With DFT (PBEsol), we obtain for Y2RuCoZn intermetallic (Imm2, no. 44) a lowest optical phonon frequency at Γ (imaginary shown as negative) of 113.8 cm^-1. With DFT (PBEsol), we obtain for Ti6ZnGa intermetallic (Pm-3, no. 200) a lowest optical phonon frequency at Γ (imaginary shown as negative) of 146.7 cm^-1, an electron-phonon coupling strength λ of 0.189 and a mean free path l_e of conduction electrons at 300 K of 8.322 nm.